Within r²SCAN, the hcp Ru(0001) / Lu-terminated C15 Al2Lu(111) junction (bottom-to-top order, commensurate at 4:1 surface unit cells, ≤0.4% strain, close-packed directions aligned) (remark: an idealized interface) is found to have an interlayer spacing (between the lower Ru and the upper Al2Lu) of 0.94 Å, a shortest Ru-Al distance (between the lower Ru and the upper Al2Lu) of 2.55 Å and a shortest Ru-Lu distance (between the lower Ru and the upper Al2Lu) of 2.87 Å.
the interface of fcc Al and C11b WSi$_{2}$ with Al(111) ∥ WSi$_{2}$(110) (stack given from the bottom upwards, 7:3 matched surface cells, coherency strain up to 2.6%, azimuthal misorientation 19° between successive crystals' close-packed rows) was studied in r²SCAN (remark: an idealized interface), where its interlayer spacing (between the lower Al and the upper WSi2) equals 2.34 Å, its shortest Al-Si distance (between the lower Al and the upper WSi2) equals 2.58 Å and its shortest Al-W distance (between the lower Al and the upper WSi2) equals 2.63 Å.
the bcc-W(110)/C40-NbSi$_{2}$(0001) heterointerface (stack given from the bottom upwards, 11:4 matched surface cells, coherency strain up to 2.1%, azimuthal misorientation 11° between successive crystals' close-packed rows) was studied in r²SCAN (remark: an idealized interface), where its interlayer spacing (between the lower W and the upper NbSi2) equals 2.30 Å, its shortest W-Si distance (between the lower W and the upper NbSi2) equals 2.48 Å and its shortest W-Nb distance (between the lower W and the upper NbSi2) equals 2.66 Å.
Within r²SCAN, the bcc Mo(110) / 3 atomic planes of N-terminated rock-salt TiN(111) / bcc Mo(110) junction (listed from the bottom up, matched at 10:9:10 surface cells, strained by up to 0.9%, close-packed rows parallel) (remark: an idealized interface) is found to have an interlayer spacing (between the lower Mo and the TiN) of 1.25 Å, a shortest Mo-N distance (between the lower Mo and the TiN) of 2.07 Å and a shortest Mo-Ti distance (between the lower Mo and the TiN) of 2.86 Å.